r2SCAN+D3(BJ) gives Zn6Te5S [Cm, no. 8] (ε_biax = +2% in the (001) plane) (remark: without LO-TO splitting) a highest phonon wavenumber at q = 0 (without LO–TO splitting) of 264 cm-1.

LDA predicts that VNi2AgS4 [P-42m, no. 111] (uniaxial [110] strain of -1.2%) has a magnetic moment per atom of 0.20 Bohr magnetons per atom.

PBEsol predicts that Ti2Sr2Ba2Te7Se [P1, no. 1] (6 GPa) has a lowest zone-center optical phonon frequency (negative if imaginary) of 30.78 cm-1.

HSEsol+SOC gives AlIr2ZrY [I-4m2, no. 119] (uniaxial [001] strain of +2.4%) a calculated VBM–CBM gap of 0.00 eV.

SCAN gives Pb2AlIn [P4/mmm, no. 123] a N(E) within ~0.2 eV of EF of 0.413 states/eV per atom and a Fermi velocity averaged over the Fermi surface of 10.47 10⁵ m/s.

r2SCAN gives In3AlP3Bi [R3m, no. 160] an electron effective mass of 0.06 m_e.

BLYP predicts that AgAuBaGe2 [I-4m2, no. 119] has a N(E) within ~0.2 eV of EF of 0.365 states/eV per atom.

vdW-DF2 predicts that Mg4ZnCdS6 [C2/m] has a reciprocal of the direction-averaged inverse hole effective mass of 0.854 m_e.